Calculations on C_i near SiO$_2$ on polar-face 4H-SiC (model 3) (d = 0.6 Å into a-SiO$_2$ from interface 2, 4H-SiC C face (000$\bar{1}$) against SiO$_2$, charge +2 bonded to 1 C + 1 O, charge -2 bonded to 1 C + 1 H + 1 O + 1 Si) with HISS (remark: one site in one model; includes a wider rearrangement of the stack; the same calculation in HSE06 missed its lab check) yield a thermodynamic charge-state transition energy (+2/0) measured from the valence band top of 4H-SiC of 0.83 eV.